| crystal | space group | system | functional | result |
|---|---|---|---|---|
| Ge5SSe3Te | R3m, no. 160 | (0001) biaxial strain, ε = +1% | HSEsol | calculated band gap 0.60 eV |
| BaSr2ZnSi2O8 | P-3m1, no. 164 | under biaxial strain of -2.25% in the (11-20) plane, other dimensions fixed | HSE06+BSE | refractive index at λ = 589 nm from the Bethe–Salpeter equation 1.912 |
| Zn2Al2S2Se3 | P-3m1, no. 164 | - | HSE06+D3 | calculated band gap 1.29 eV |
| MgCdZnS3 | Imm2, no. 44 | - | PET-MAD-S 1.6 (machine-learned potential) | G_Hill 22.50 GPa; VRH-averaged elastic modulus E 60.44 GPa; polycrystalline Poisson's ratio ν (Hill average) 0.343; isotropic aggregate VP 5.055 km/s; speed of sound (shear waves, polycrystal) 2.473 km/s; elastic Debye temperature θD 293.2 K |
| Hg4CdSeTe4 | R3m | - | PBEsol | mean atomic volume 33.3 Å³ per atom |
| HfTiSnO6 | P312 | at 4.5 GPa | HSE06 | calculated band gap 3.73 eV |
| Mg2HgZnS4 | P-4m2, no. 115 | - | r2SCAN | E_f -1.12 eV/atom |
| Co4NiPd3Si4 | I-42m | on the lattice of Pt4NiPd3Si4 | PBEsol | mean nearest-neighbour (NN) spacing 2.327 angstrom; average distance from the Co site to the atoms in its nearest-neighbour shell 2.254 angstrom |